We ran r2SCAN on LaPt3In3 [P63/m] and found that its electrons per atom (filled shells, In 5s) is 1.2, its band centre from the Fermi level (filled shells, In 5s) is -5.98 eV, its electrons per atom (filled shells, In 5p) is 1.9 and its band centre from the Fermi level (filled shells, In 5p) is -3.37 eV.

We ran r2SCAN on ZrFeSi [P4/nmm] and found that its electrons per atom (filled shells, Zr 4d) is 3.2, its band centre from the Fermi level (filled shells, Zr 4d) is -2.10 eV, its electrons per atom (filled shells, Fe 3d) is 6.8, its band centre from the Fermi level (filled shells, Fe 3d) is -2.73 eV, its electrons per atom (filled shells, Si 3p) is 3.2 and its band centre from the Fermi level (filled shells, Si 3p) is -3.23 eV.

When Hf2ZrIr2CuAl3 [Amm2] is calculated with r2SCAN, the electrons per atom (filled shells, Hf 5d) is 3.0, the band centre from the Fermi level (filled shells, Hf 5d) is -3.04 eV, the electrons per atom (filled shells, Zr 4d) is 3.0, the band centre from the Fermi level (filled shells, Zr 4d) is -2.85 eV, the electrons per atom (filled shells, Ir 5d) is 8.0 and the band centre from the Fermi level (filled shells, Ir 5d) is -3.35 eV.

When La4As2P [Cmcm] is calculated with r²SCAN+rVV10, the electrons per atom (filled shells, La 5d) is 2.1, the electrons per atom (filled shells, La 4f) is 0.1, the band centre from the Fermi level (filled shells, La 4f) is -2.02 eV, the electrons per atom (filled shells, As 4s) is 1.4, the band centre from the Fermi level (filled shells, As 4s) is -10.47 eV and the electrons per atom (filled shells, As 4p) is 3.6.

We ran r2SCAN on Ba2RhGa3 [P63/mmc] and found that its electrons per atom (filled shells, Ga 4p) is 2.4 and its band centre from the Fermi level (filled shells, Ga 4p) is -2.29 eV.

We ran r²SCAN+rVV10 on Ba6Bi2ON [Fm-3m] and found that its electrons per atom (filled shells, Ba 5p) is 5.9, its band centre from the Fermi level (filled shells, Ba 5p) is -14.56 eV, its electrons per atom (filled shells, Bi 6s) is 1.8, its band centre from the Fermi level (filled shells, Bi 6s) is -10.93 eV, its electrons per atom (filled shells, Bi 6p) is 4.7 and its band centre from the Fermi level (filled shells, Bi 6p) is -2.50 eV.

We ran r2SCAN on Ti10GeSb6 [P-31m] and found that its electrons per atom (filled shells, Ti 3d) is 3.1, its band centre from the Fermi level (filled shells, Ti 3d) is -1.75 eV, its electrons per atom (filled shells, Ge 4s) is 1.4, its band centre from the Fermi level (filled shells, Ge 4s) is -9.11 eV, its electrons per atom (filled shells, Ge 4p) is 3.1 and its band centre from the Fermi level (filled shells, Ge 4p) is -3.08 eV.

When La5Ir2Zn5 [C2/m] is calculated with r2SCAN, the electrons per atom (filled shells, Zn 3d) is 9.9 and the band centre from the Fermi level (filled shells, Zn 3d) is -7.36 eV.

When ScIn [Cmcm] is calculated with r2SCAN, the electrons per atom (filled shells, Sc 3d) is 1.8, the band centre from the Fermi level (filled shells, Sc 3d) is -1.14 eV, the electrons per atom (filled shells, In 5s) is 1.1, the band centre from the Fermi level (filled shells, In 5s) is -5.81 eV, the electrons per atom (filled shells, In 5p) is 2.5 and the band centre from the Fermi level (filled shells, In 5p) is -2.50 eV.

When NaPuBr4 [C2/m] is calculated with r²SCAN+rVV10, the electrons per atom (filled shells, Pu 6d) is 1.8, the electrons per atom (filled shells, Pu 5f) is 5.3, the band centre from the valence band top (filled shells, Pu 5f) is -0.51 eV, the electrons per atom (filled shells, Br 4p) is 5.4 and the band centre from the valence band top (filled shells, Br 4p) is -2.65 eV.

We ran r²SCAN+rVV10 on V2WTe6 [C2/m] and found that its electrons per atom (filled shells, Te 5p) is 4.2 and its band centre from the Fermi level (filled shells, Te 5p) is -3.12 eV.

We ran r2SCAN on Y6Co2Sn [Immm] and found that its electrons per atom (filled shells, Y 4d) is 2.1, its band centre from the Fermi level (filled shells, Y 4d) is -1.53 eV, its electrons per atom (filled shells, Co 3d) is 7.9, its band centre from the Fermi level (filled shells, Co 3d) is -1.86 eV, its electrons per atom (filled shells, Sn 5s) is 1.4 and its band centre from the Fermi level (filled shells, Sn 5s) is -7.67 eV.

When Ca2PdCu3Sn4 [P-4m2] is calculated with r2SCAN, the electrons per atom (filled shells, Sn 5p) is 3.3 and the band centre from the Fermi level (filled shells, Sn 5p) is -2.87 eV.

When MnCu6Au2 [C2/m] is calculated with r2SCAN, the electrons per atom (filled shells, Mn 3d) is 5.5, the band centre from the Fermi level (filled shells, Mn 3d) is -3.37 eV, the electrons per atom (filled shells, Cu 3d) is 9.8, the band centre from the Fermi level (filled shells, Cu 3d) is -2.86 eV, the electrons per atom (filled shells, Au 5d) is 9.7 and the band centre from the Fermi level (filled shells, Au 5d) is -5.28 eV.

When C18H16N2O [P-1] is calculated with r²SCAN+rVV10, the electrons per atom (filled shells, N 2p) is 3.6 and the band centre from the valence band top (filled shells, N 2p) is -3.34 eV.

We ran r2SCAN on La2PdSi3 [P6/mmm] and found that its electrons per atom (filled shells, Si 3p) is 2.9 and its band centre from the Fermi level (filled shells, Si 3p) is -3.06 eV.

We ran r²SCAN+U on Rb2UI2Cl4 [I4/mmm] and found that its electrons per atom (filled shells, Rb 4p) is 6.0, its band centre from the valence band top (filled shells, Rb 4p) is -10.26 eV, its electrons per atom (filled shells, U 6d) is 2.3, its electrons per atom (filled shells, U 5f) is 2.8, its band centre from the valence band top (filled shells, U 5f) is -0.74 eV and its electrons per atom (filled shells, I 5p) is 5.4.

We ran r²SCAN+rVV10 on Y4GeTe2Se [P2/m] and found that its electrons per atom (filled shells, Te 5s) is 1.6, its band centre from the Fermi level (filled shells, Te 5s) is -12.53 eV, its electrons per atom (filled shells, Te 5p) is 4.6, its band centre from the Fermi level (filled shells, Te 5p) is -4.15 eV, its electrons per atom (filled shells, Se 4p) is 4.6 and its band centre from the Fermi level (filled shells, Se 4p) is -5.06 eV.

We ran r2SCAN on ordered NiSb1.5As0.5 [Pm] and found that its electrons per atom (filled shells, As 4s) is 1.8, its band centre from the Fermi level (filled shells, As 4s) is -11.07 eV, its electrons per atom (filled shells, As 4p) is 3.6 and its band centre from the Fermi level (filled shells, As 4p) is -3.44 eV.

We ran r²SCAN+U+rVV10 on Cu3(TeO3)2Cl2 [C2/m] and found that its electrons per atom (filled shells, Cu 3d) is 9.2, its band centre from the valence band top (filled shells, Cu 3d) is -3.34 eV, its electrons per atom (filled shells, Te 5s) is 1.3, its band centre from the valence band top (filled shells, Te 5s) is -8.66 eV, its electrons per atom (filled shells, Te 5p) is 2.0 and its band centre from the valence band top (filled shells, Te 5p) is -4.34 eV.

We ran r²SCAN+rVV10 on C19H12ClN5O2S [P-1] and found that its electrons per atom (filled shells, N 2p) is 3.3, its band centre from the valence band top (filled shells, N 2p) is -4.44 eV, its electrons per atom (filled shells, S 3p) is 3.7, its band centre from the valence band top (filled shells, S 3p) is -4.08 eV, its electrons per atom (filled shells, Cl 3p) is 5.0 and its band centre from the valence band top (filled shells, Cl 3p) is -3.80 eV.

We ran r2SCAN on Sm4N2S3 [C2/m] and found that its electrons per atom (filled shells, Sm 5d) is 1.7, its band centre from the valence band top (filled shells, Sm 5d) is -2.39 eV, its electrons per atom (filled shells, N 2p) is 4.0, its band centre from the valence band top (filled shells, N 2p) is -1.16 eV, its electrons per atom (filled shells, S 3p) is 4.8 and its band centre from the valence band top (filled shells, S 3p) is -2.43 eV.

We ran r²SCAN+rVV10 on C16H16Cl2N4 [P-1] and found that its electrons per atom (filled shells, Cl 3p) is 5.1 and its band centre from the valence band top (filled shells, Cl 3p) is -3.67 eV.

When Mn3CoNi12 [P4/mmm] is calculated with r2SCAN, the electrons per atom (filled shells, Mn 3d) is 5.7, the band centre from the Fermi level (filled shells, Mn 3d) is -2.60 eV, the electrons per atom (filled shells, Co 3d) is 7.7, the band centre from the Fermi level (filled shells, Co 3d) is -3.26 eV, the electrons per atom (filled shells, Ni 3d) is 8.8 and the band centre from the Fermi level (filled shells, Ni 3d) is -2.28 eV.